{"compound": "La2MnO6Sr", "space_group": "Cmcm", "method": "r2SCAN+U", "maximum magnetic moment on an individual atom [μB]": 2.57, "magnetic polarization J [T]": 0.00, "lowest energy among non-FM spin configurations, referenced to FM [meV per magnetic atom]": -44}